Computed values

RPBE//r²SCAN+rVV10 gives the reaction O-HfCl3* + H → O-HfCl2* + HCl (ligand's removal by a hydrogen atom; following O-H* + HfCl4 → O-HfCl3* + HCl; the grafted Hf is bonded to one O and one OH of the surface) on α-cristobalite SiO2(101) with 4.9 single silanols per nm² (1.63 nm² cell) (remark: not checked against measurements; a lower path may exist; no saddle was found) an activation barrier relative to the adsorbed state of 0.64 eV and an overall energy barrier including desorption (largest rise from any state to a later one) of 0.68 eV.
HSE06-D3(BJ)//r²SCAN+rVV10 predicts that the reaction Hthd → thd* + H* (by O-H scission, opening one of the surface's Si-N bonds; Hthd = 2,2,6,6-tetramethyl-3,5-heptanedione (enol)) on a-Si3N4 with 4.3 NH2/nm² and 4.3 NH/nm² (2.33 nm² surface unit cell) (remark: r2SCAN+rVV10 missed its lab check on barriers; its edge-sharing tetrahedra may be unusually reactive; one patch of a glass that a learned potential made; the slab has a lower form) has an activation energy from the adsorbed state of 0.53 eV and a TS energy relative to separated reactants of -0.35 eV.